Relaxed structures from a DFT study of the aqueous cleavage of the Si-O bond of SiF3-OAl(OH)2(H2O) (a cluster model of a silicate of Al) by water; 3 further explicit waters

They can include metastable forms and fragments. Learned potentials proposed many of the starting structures.

The reactants' complex (1 Al, 3 F, 12 H, 8 O and 1 Si atoms, singlet), relaxed in B3LYP-D4 in a continuum of water:
25
pbc="F F F"
O -0.237 1.968 0.533
Al -1.008 0.618 1.333
O -2.361 1.139 2.285
O -1.529 -0.495 -0.019
O 0.119 -0.386 2.228
Si 1.479 -1.09 2.514
F 1.375 -2.678 2.584
F 2.615 -0.785 1.433
F 2.12 -0.661 3.91
O 2.035 -0.662 -1.56
O 0.5 1.585 -1.978
O -1.971 0.519 -2.377
O 0.172 -2.347 -0.574
H -0.048 2.78 1.022
H -2.815 0.496 2.847
H -0.903 -1.273 -0.236
H -1.796 -0.09 -0.909
H 2.56 -0.471 -0.767
H -0.119 -2.969 -1.259
H 1.535 0.173 -1.738
H 0.28 1.846 -1.038
H 0.885 2.367 -2.4
H 0.885 -1.794 -0.995
H -1.112 1.009 -2.411
H -2.66 1.2 -2.427

The products' complex (1 Al, 3 F, 12 H, 8 O and 1 Si atoms, singlet), relaxed in B3LYP-D4 in a continuum of water:
25
pbc="F F F"
O -1.615 -1.187 0.505
Al -1.161 -1.202 -1.251
O 0.649 -0.973 -1.107
O -1.764 0.266 -1.952
O -1.557 -2.757 -1.879
Si 0.358 2.781 0.202
F -0.28 4.06 1.121
F 1.373 3.838 -0.54
F 1.141 1.517 -0.724
O 1.958 -2.263 0.773
O 0.159 -0.569 2.125
O 0.897 1.994 1.586
O -1.114 2.472 -0.467
H -0.898 -0.894 1.239
H 1.178 -1.525 -0.452
H -1.23 1.69 -1.059
H -1.741 0.387 -2.911
H 1.816 -3.221 0.842
H 2.922 -2.142 0.782
H 0.461 0.354 1.923
H -1.519 -2.91 -2.833
H 0.887 -1.154 1.822
H 0.687 2.476 2.4
H -2.518 -1.02 0.819
H 0.909 -0.019 -0.963

An intermediate (1 Al, 3 F, 12 H, 8 O and 1 Si atoms, singlet), relaxed in B3LYP-D4 in a continuum of water:
25
pbc="F F F"
O -0.129 -1 1.538
Al -1.499 -0.457 0.451
O -1.894 1.219 1.081
O -2.793 -1.554 0.742
O -0.88 -0.2 -1.122
Si 0.49 -0.032 -1.978
F 0.356 0.003 -3.61
F 0.748 -1.76 -2.094
F 0.399 1.7 -1.98
O -0.105 2.883 0.373
O 1.677 0.874 1.438
O 0.999 -3.011 0.329
O 1.994 0.121 -1.239
H 0.597 -0.289 1.621
H -2.229 1.359 1.982
H 0.494 -3.838 0.379
H -3.581 -1.527 0.183
H 0.095 2.584 -0.546
H -0.3 3.831 0.324
H -1.23 1.972 0.845
H 1.939 0.671 0.51
H 1.163 1.7 1.344
H 0.895 -2.695 -0.596
H 2.466 -0.72 -1.151
H 0.328 -1.832 1.177

An intermediate (1 Al, 3 F, 12 H, 8 O and 1 Si atoms, singlet), relaxed in B3LYP-D4 in a continuum of water:
25
pbc="F F F"
O -1.178 1.466 -1.607
Al -0.516 1.383 0.222
O -0.031 1.193 2.144
O -1.862 0.117 0.554
O 1.002 0.652 -0.224
Si 1.938 -0.644 0.016
F 2.107 -0.975 -1.69
F 3.562 -0.426 0.076
F 1.917 -0.486 1.76
O 0.068 -0.134 -3.257
O -1.089 -2.099 1.588
O 1.288 -2.179 0.243
O -0.881 3.088 0.396
H -0.198 -2.212 1.169
H 0.688 0.521 2.247
H -2.456 -0.101 -0.183
H -0.449 -0.915 -3.508
H -0.706 1.023 2.82
H -0.73 0.856 -2.276
H -1.598 -0.762 1.014
H 0.816 -0.478 -2.718
H 1.173 -2.679 -0.579
H -0.923 -2.04 2.541
H -1.242 2.348 -2.007
H -0.699 3.481 1.259

An intermediate (1 Al, 3 F, 12 H, 8 O and 1 Si atoms, singlet), relaxed in B3LYP-D4 in a continuum of water:
25
pbc="F F F"
O 1.26 2.743 1.319
Al 0.222 1.636 0.496
O -0.678 2.177 -0.899
O -1.144 1.037 1.571
O 1.112 0.128 0.057
Si 1.82 -1.159 1.089
F 3.156 -1.152 0.154
F 2.518 -2.292 2.118
F 1.71 -0.099 2.329
O -1.991 -1.104 0.566
O -1.95 0.044 -1.928
O 0.657 -0.65 -2.392
O 0.561 -2.165 0.68
H 0.998 3.672 1.364
H -0.206 2.652 -1.597
H -1.576 0.137 1.237
H -1.027 0.993 2.534
H -2.102 -0.796 -0.367
H -1.135 -1.595 0.564
H -1.598 0.922 -1.616
H -2.679 0.233 -2.537
H -0.324 -0.537 -2.401
H 0.809 -1.601 -2.505
H 0.605 -3.052 1.069
H 0.981 -0.169 -0.904

The products' complex (1 Al, 3 F, 12 H, 8 O and 1 Si atoms, singlet), relaxed in B3LYP-D4 in a continuum of water:
25
pbc="F F F"
O -0.328 -1.149 1.25
Al -0.376 -1.44 -0.733
O 1.451 -0.691 -0.732
O -1.108 0.381 -0.78
O 0.197 -3.135 -0.557
Si 1.057 2.471 1.24
F 1.109 3.973 0.453
F 1.666 3.158 2.591
F 1.018 0.969 2.072
O -0.596 -1.428 -2.522
O -2.293 -1.989 -0.319
O -0.6 2.335 1.019
O 2.083 1.763 0.122
H 0.166 -0.367 1.596
H 2.127 -1.287 -0.374
H -0.966 1.074 -0.082
H -1.066 0.821 -1.644
H 2.362 2.345 -0.601
H -0.313 -2.243 -2.954
H -2.994 -1.435 -0.701
H 0.422 -3.41 0.34
H -2.502 -2.903 -0.571
H -1.009 3.114 0.612
H -1.19 -1.156 1.696
H 1.684 0.229 -0.421

The reactants' complex (1 Al, 3 F, 12 H, 8 O and 1 Si atoms, singlet), relaxed in B3LYP-D4 in a continuum of water:
25
pbc="F F F"
O -1.238 -1.13 2.074
Al 0.074 -0.313 1.268
O 1.525 0.09 2.143
O 0.54 -1.306 -0.199
O -0.573 1.188 0.635
Si -0.979 2.095 -0.567
F -0.248 1.729 -1.936
F -0.653 3.634 -0.313
F -2.538 2.05 -0.9
O 2.552 -0.313 -1.495
O 3.094 1.513 0.435
O -1.518 -1.68 -1.737
O -3.284 -1.293 0.282
H 2.549 1.052 1.125
H 2.015 -0.601 2.608
H -1.587 -0.983 -2.407
H 3.318 -0.902 -1.572
H 2.826 0.398 -0.856
H 1.343 -0.98 -0.734
H 2.651 2.363 0.289
H -2.244 -1.495 -1.082
H -0.219 -1.484 -0.853
H -3.73 -0.432 0.28
H -1.075 -1.973 2.517
H -2.599 -1.228 0.998

An intermediate (1 Al, 3 F, 12 H, 8 O and 1 Si atoms, singlet), relaxed in B3LYP-D4 in a continuum of water:
25
pbc="F F F"
O -1.336 -1.312 -1.497
Al -1.165 -0.631 0.105
O -0.803 -1.769 1.383
O -2.675 0.352 0.537
O -0.011 0.638 0.072
Si 1.369 1.423 -0.065
F 0.709 2.948 0.289
F 2.39 1.551 1.195
F 1.888 1.957 -1.511
O 1.906 -1.955 1.401
O 2.328 -0.166 -0.481
O -2.017 2.786 1.034
O 1.177 -1.373 -2.517
H -1.845 -2.126 -1.619
H -1.248 -2.628 1.393
H -3.365 0.013 1.129
H -2.492 1.339 0.753
H 0.913 -1.937 1.477
H 2.238 -1.699 2.275
H 2.242 -0.852 0.257
H 1.95 -0.62 -1.301
H -2.492 3.454 0.514
H -1.082 2.849 0.747
H 1.198 -0.861 -3.34
H 0.223 -1.379 -2.232
